Computed values

crystal & symmetry & functional & result \\
\hline
Sc$_5$Mg$_2$Pt$_2$Ag & P4/mbm, No. 127 & DFT (r2SCAN) & unscreened Drude ħω_p 2.77 eV; smallest principal value of unscreened ħω_p 2.06 eV; first (lowest) plasmon energy 12.12 eV; Q$_{LSP}$ (−ε′/ε″) at 633 nm 0.15; solar absorptance at zero transmittance 42 %; luminous transmittance T$_{lum}$ for a 10 nm thin film 31 % \\
Ag$_2$Zn$_5$Ga$_5$ & C2/m, No. 12 & DFT (r2SCAN) & unscreened Drude ħω_p 6.65 eV; smallest principal value of unscreened ħω_p 5.29 eV; first (lowest) plasmon energy 12.68 eV; Q$_{LSP}$ (−ε′/ε″) at 633 nm 1.2; solar absorptance at zero transmittance 18 %; luminous transmittance T$_{lum}$ for a 10 nm thin film 12 % \\
Ti2CuGa & P4/mmm & DFT (r2SCAN) & unscreened Drude ħω_p 4.72 eV; smallest principal value of unscreened ħω_p 3.75 eV; first (lowest) plasmon energy 15.90 eV; solar absorptance at zero transmittance 44 %; luminous transmittance T$_{lum}$ for a 10 nm thin film 27 %; spectral width of the hyperbolic regime 0.00 eV \\
Pd$_3$AuZn$_8$ & C2/m, No. 12 & DFT (r2SCAN) & unscreened Drude ħω_p 7.18 eV; smallest principal value of unscreened ħω_p 5.68 eV; first (lowest) plasmon energy 13.28 eV; Q$_{LSP}$ (−ε′/ε″) at 633 nm 0.71; solar absorptance at zero transmittance 30 %; luminous transmittance T$_{lum}$ for a 10 nm thin film 38 % \\
Ta$_3$Ru$_4$Ga & P4/mmm, No. 123 & DFT (r2SCAN) & unscreened Drude ħω_p 4.03 eV; smallest principal value of unscreened ħω_p 3.97 eV; first (lowest) plasmon energy 16.46 eV; solar absorptance at zero transmittance 46 %; luminous transmittance T$_{lum}$ for a 10 nm thin film 17 %; spectral width of the hyperbolic regime 0.00 eV \\
CaHf2Rh3 & P4/mmm & DFT (r2SCAN) & unscreened Drude ħω_p 4.49 eV; smallest principal value of unscreened ħω_p 3.95 eV; first (lowest) plasmon energy 11.87 eV; Q$_{LSP}$ (−ε′/ε″) at 633 nm 0.32; solar absorptance at zero transmittance 44 %; luminous transmittance T$_{lum}$ for a 10 nm thin film 44 % \\
Cu$_2$Zn$_3$ & Imma, No. 74 & DFT (r2SCAN) & unscreened Drude ħω_p 7.40 eV; smallest principal value of unscreened ħω_p 6.37 eV; first (lowest) plasmon energy 12.67 eV; Q$_{LSP}$ (−ε′/ε″) at 633 nm 1.9; solar absorptance at zero transmittance 21 %; luminous transmittance T$_{lum}$ for a 10 nm thin film 30 % \\
TiPd3 & P63/mmc & DFT (r2SCAN) & unscreened Drude ħω_p 2.84 eV; smallest principal value of unscreened ħω_p 2.71 eV; first (lowest) plasmon energy 9.50 eV; solar absorptance at zero transmittance 38 %; luminous transmittance T$_{lum}$ for a 10 nm thin film 11 %; spectral width of the hyperbolic regime 0.00 eV \\
Y2FeGa & P4/mmm & DFT (r2SCAN) & unscreened Drude ħω_p 3.43 eV; smallest principal value of unscreened ħω_p 1.79 eV; first (lowest) plasmon energy 13.46 eV; solar absorptance at zero transmittance 47 %; luminous transmittance T$_{lum}$ for a 10 nm thin film 23 %; spectral width of the hyperbolic regime 0.00 eV \\
V$_6$FeCo & P4/mmm, No. 123 & DFT (r2SCAN) & unscreened Drude ħω_p 3.80 eV; smallest principal value of unscreened ħω_p 3.65 eV; first (lowest) plasmon energy 10.36 eV; Q$_{LSP}$ (−ε′/ε″) at 633 nm 0.18; solar absorptance at zero transmittance 34 %; luminous transmittance T$_{lum}$ for a 10 nm thin film 12 % \\
LaPdZn$_3$ & Cmcm, No. 63 & DFT (r2SCAN) & unscreened Drude ħω_p 3.61 eV; smallest principal value of unscreened ħω_p 2.82 eV; first (lowest) plasmon energy 11.08 eV; Q$_{LSP}$ (−ε′/ε″) at 633 nm 0.55; solar absorptance at zero transmittance 33 %; luminous transmittance T$_{lum}$ for a 10 nm thin film 27 % \\
LaLuNi$_2$Si$_4$ & Amm2, No. 38 & DFT (r2SCAN) & unscreened Drude ħω_p 4.47 eV; smallest principal value of unscreened ħω_p 3.50 eV; first (lowest) plasmon energy 16.00 eV; solar absorptance at zero transmittance 46 %; luminous transmittance T$_{lum}$ for a 10 nm thin film 28 %; spectral width of the hyperbolic regime 0.00 eV \\